Computed values

When BaHfCl6 in R-3 is calculated with HSE06, the theoretical bandgap energy is 5.47 eV.